Calculations on SnHCl + SiH₄ → SnH₂ + SiH₃Cl (gas-phase ligand exchange) with ωB97M-V//ωB97X-D3(BJ) (remark: not checked against measurements) yield a ΔH‡ (298 K, singlet path, vs. separated reactants) of 67.2 kJ mol⁻¹.
Calculations on the gas-phase formation of SiF₃N(CH₃)₂ and H₂ from SiHF₂N(CH₃)₂ and HF by protonolysis with ωB97M-V//ωB97X-D3(BJ) (remark: this method missed its lab check on activation energies) yield a ΔH‡ (298 K, singlet path, vs. separated reactants) of 100.5 kJ mol⁻¹.
Calculations on the gas-phase abstraction reaction of H atoms with Al(C₂H₅)₃ to give Al(CH₃CH)(C₂H₅)₂ and H₂ with CCSD(T)//ωB97X-D3(BJ) (remark: the same calculation in ωB97M-V missed its lab check on activation energies) yield a ΔH‡ (298 K, doublet path, vs. separated reactants) of 17.0 kJ mol⁻¹.
With r²SCAN-D4//ωB97X-D3(BJ), we obtain for the bimolecular gas-phase abstraction step CH₃ + Ga(C₂H₅)₃ → CH₄ + Ga(CH₃CH)(C₂H₅)₂ (remark: the same calculation in ωB97M-V missed its lab check on activation energies) a ΔH‡ (298 K, doublet path, vs. separated reactants) of 21.7 kJ mol⁻¹.
Calculations on the gas-phase oxidative addition Ir(CH2CHCH2)(CO)2 + HI → IrH(CH2CHCH2)I(CO)2 with r²SCAN-D4//ωB97X-D3(BJ) (remark: the same calculation in ωB97M-V missed its lab check on activation energies) yield a ΔH‡ (298 K, singlet path, vs. separated reactants) of -34.4 kJ mol⁻¹.
With CCSD(T)//ωB97X-D3(BJ), we obtain for the gas-phase addition pathway from OsO₄ + H₂S to OsO₃(OH)(SH) (remark: not checked against measurements; its basis overbinds saddles with such heavy atoms, so the barrier is probably too low) a ΔH‡ (298 K, singlet path, vs. separated reactants) of 112.6 kJ mol⁻¹.
Calculations on the gas-phase protolysis MoO2F2 + HN(CH3)2 → MoO2(N(CH3)2)F + HF with PW6B95-D3(BJ)//ωB97X-D3(BJ) (remark: the same calculation in ωB97M-V missed its lab check on activation energies) yield a ΔH‡ (298 K, singlet path, vs. separated reactants) of 25.9 kJ mol⁻¹.
Calculations on the gas-phase ligand exchange Sn(CH3)2Cl2 + Al(CH3)3 → Sn(CH3)3Cl + Al(CH3)2Cl with ωB97M-V//ωB97X-D3(BJ) (remark: not checked against measurements) yield a ΔH‡ (298 K, singlet path, vs. separated reactants) of 3.8 kJ mol⁻¹.
With r²SCAN-D4//ωB97X-D3(BJ), we obtain for the gas-phase formation of RhBr(CO)₂ and CH₃CHCH₂ from Rh(CH₂CHCH₂)(CO)₂ and HBr by protonolysis (remark: the same calculation in ωB97M-V missed its lab check on activation energies) a ΔH‡ (298 K, singlet path, vs. separated reactants) of 26.2 kJ mol⁻¹.
With PW6B95-D3(BJ)//ωB97X-D3(BJ), we obtain for the gas-phase ligand exchange MoCp2Cl2 + Al(CH3)3 → Mo(CH3)Cp2Cl + Al(CH3)2Cl (remark: not checked against measurements; spin-contaminated; a far lower saddle may exist) a ΔH‡ (298 K, singlet path, vs. separated reactants) of 25.8 kJ mol⁻¹.
Calculations on the gas-phase ligand exchange via proton transfer ZrCl₄ + HN(CH₃)₂ → Zr(N(CH₃)₂)Cl₃ + HCl with PBE0-D3(BJ)//ωB97X-D3(BJ) (remark: the same calculation in ωB97M-V missed its lab check on activation energies; the saddle lies below the separated products) yield a ΔH‡ (298 K, singlet path, vs. separated reactants) of 49.9 kJ mol⁻¹.
Calculations on RhF₆ + TiCl₄ → RhClF₅ + TiCl₃F (gas-phase ligand exchange) with r²SCAN-D4//ωB97X-D3(BJ) (remark: not checked against measurements) yield a ΔH‡ for the quartet channel at T = 298 K referenced to the isolated reactants of 11.1 kJ mol⁻¹.
With ωB97M-V//ωB97X-D3(BJ), we obtain for the gas-phase oxidative addition NbCp(CO)3 + CH3CH2I → Nb(C2H5)CpI(CO)3 (remark: this method missed its lab check on activation energies; backside and radical paths weren't searched) a ΔH‡ (298 K, singlet path, vs. separated reactants) of 29.3 kJ mol⁻¹.
Calculations on the gas-phase formation of W(OH)₃F₃ and HF from W(OH)₂F₄ and H₂O by protonolysis with ωB97M-V//ωB97X-D3(BJ) (remark: this method missed its lab check on activation energies) yield a ΔH‡ (298 K, singlet path, vs. separated reactants) of 50.2 kJ mol⁻¹.
With r²SCAN-D4//ωB97X-D3(BJ), we obtain for the gas-phase formation of Ga(CH₃O)₃ and CH₄ from Ga(CH₃O)₂(CH₃) and CH₃OH by protonolysis (remark: the same calculation in ωB97M-V missed its lab check on activation energies) a ΔH‡ (298 K, singlet path, vs. separated reactants) of 47.1 kJ mol⁻¹.
Calculations on SiH₂ICH₂CH₃ + Zn(C₂H₅)₂ → SiH₂(CH₂CH₃)₂ + Zn(C₂H₅)I (gas-phase ligand exchange) with ωB97M-V//ωB97X-D3(BJ) (remark: not checked against measurements) yield a ΔH‡ (298 K, singlet path, vs. separated reactants) of 81.0 kJ mol⁻¹.
With PW6B95-D3(BJ)//ωB97X-D3(BJ), we obtain for the gas-phase formation of W(PH₂)F₅ and HF from WF₆ and PH₃ by protonolysis (remark: the same calculation in ωB97M-V missed its lab check on activation energies) a ΔH‡ (298 K, singlet path, vs. separated reactants) of 161.3 kJ mol⁻¹.
With PBE0-D3(BJ)//ωB97X-D3(BJ), we obtain for the gas-phase oxidative addition RhCl3 + PH3 → RhH(PH2)Cl3 (remark: the same calculation in ωB97M-V missed its lab check on activation energies; the saddle lies below the product; a ground state's spin is unsure; spin-contaminated; a lower saddle may exist) a ΔH‡ (298 K, singlet path, vs. separated reactants) of -43.2 kJ mol⁻¹.
Calculations on the gas-phase oxidative addition MoHCp(CO)2 + CH3OH → MoH2(CH3O)Cp(CO)2 with PBE0-D3(BJ)//ωB97X-D3(BJ) (remark: the same calculation in ωB97M-V missed its lab check on activation energies) yield a ΔH‡ (298 K, singlet path, vs. separated reactants) of 8.3 kJ mol⁻¹.
Calculations on the gas-phase protolysis Ga(CH3)2I + HI → Ga(CH3)I2 + CH4 with r²SCAN-D4//ωB97X-D3(BJ) (remark: the same calculation in ωB97M-V missed its lab check on activation energies) yield a ΔH‡ (298 K, singlet path, vs. separated reactants) of 17.0 kJ mol⁻¹.
Calculations on the gas-phase abstraction reaction of H atoms with Ti(CH₃)Cl₃ to give Ti(CH₂)Cl₃ and H₂ with PW6B95-D3(BJ)//ωB97X-D3(BJ) (remark: the same calculation in ωB97M-V missed its lab check on activation energies) yield a ΔH‡ (298 K, doublet path, vs. separated reactants) of 19.9 kJ mol⁻¹.
Calculations on the gas-phase protolysis Nb(N(CH3)2)5 + H2O2 → Nb(N(CH3)2)4(OOH) + HN(CH3)2 with r²SCAN-D4//ωB97X-D3(BJ) (remark: the same calculation in ωB97M-V missed its lab check on activation energies; part of the path wasn't followed, so the barrier may be higher) yield a ΔH‡ (298 K, singlet path, vs. separated reactants) of -44.5 kJ mol⁻¹.
With CCSD(T)//ωB97X-D3(BJ), we obtain for the gas-phase formation of HfF₂I₂ and HF from HfF₃I and HI by protonolysis (remark: the same calculation in ωB97M-V missed its lab check on activation energies; the saddle lies below the separated products; its basis overbinds saddles with such heavy atoms, so the barrier is probably too low) a ΔH‡ (298 K, singlet path, vs. separated reactants) of 30.7 kJ mol⁻¹.
With ωB97M-V//ωB97X-D3(BJ), we obtain for the gas-phase protolysis MoO2Br2 + CH3CH2OH → MoO2(CH3CH2O)Br + HBr (remark: this method missed its lab check on activation energies) a ΔH‡ (298 K, singlet path, vs. separated reactants) of 26.2 kJ mol⁻¹.
With r²SCAN-D4//ωB97X-D3(BJ), we obtain for the gas-phase reaction Nb((CH₃)₃CN)(N(CH₃)₂)3 + Si₂H₆ → Nb(SiH₃NC(CH₃)₃)(N(CH₃)₂)3(SiH₃) (remark: not checked against measurements) a ΔH‡ (298 K, singlet path, vs. separated reactants) of 71.1 kJ mol⁻¹.
Calculations on the gas-phase conversion of SiH₂I₂ to SiHCl₂SiHI₂ via silylation by SiH₂Cl₂ with release of H₂ with PW6B95-D3(BJ)//ωB97X-D3(BJ) (remark: not checked against measurements) yield a ΔH‡ (298 K, singlet path, vs. separated reactants) of 248.6 kJ mol⁻¹.
Calculations on the gas-phase formation of CrO₂ClI and HCl from CrO₂Cl₂ and HI by protonolysis with PW6B95-D3(BJ)//ωB97X-D3(BJ) (remark: the same calculation in ωB97M-V missed its lab check on activation energies) yield a ΔH‡ (298 K, singlet path, vs. separated reactants) of 69.7 kJ mol⁻¹.
Calculations on the gas-phase protolysis Sc(Me-amd)Cp2 + HCl → Sc(Me-amd)CpCl + CpH (Me-amd: N,N'-dimethylacetamidinate) with PBE0-D3(BJ)//ωB97X-D3(BJ) (remark: the same calculation in ωB97M-V missed its lab check on activation energies; a lower saddle may exist) yield a ΔH‡ (298 K, singlet path, vs. separated reactants) of 21.9 kJ mol⁻¹.
Calculations on the gas-phase reaction HfCpCl3 + Si(NH2)(OSiH3)3 → Hf(NHSi(OSiH3)3)CpCl2 + HCl (second reactant: a molecular model of an amino group on oxide; surface modeled: silicon oxynitride) with r²SCAN-D4//ωB97X-D3(BJ) (remark: not checked against measurements; the saddle lies below the separated products; another of the model's groups binds in the highest saddle, which may lie too low) yield a ΔH‡ (298 K, singlet path, vs. separated reactants) of 33.1 kJ mol⁻¹.
With ωB97M-V//ωB97X-D3(BJ), we obtain for the gas-phase formation of Mo(NH₂)₃F₃ and HF from Mo(NH₂)₂F₄ and NH₃ by protonolysis (remark: this method missed its lab check on activation energies) a ΔH‡ (298 K, singlet path, vs. separated reactants) of 47.9 kJ mol⁻¹.
With r²SCAN-D4//ωB97X-D3(BJ), we obtain for the gas-phase protolysis MoClF3 + HF → MoF4 + HCl (remark: the same calculation in ωB97M-V missed its lab check on activation energies) an activation enthalpy ΔH‡ at 298 K for the triplet pathway from isolated reactants of 21.4 kJ mol⁻¹.
With PBE0-D3(BJ)//ωB97X-D3(BJ), we obtain for the gas-phase ligand exchange MoF5 + BCl3 → MoClF4 + BCl2F (remark: not checked against measurements) a ΔH‡ (298 K, doublet path, vs. separated reactants) of -12.7 kJ mol⁻¹.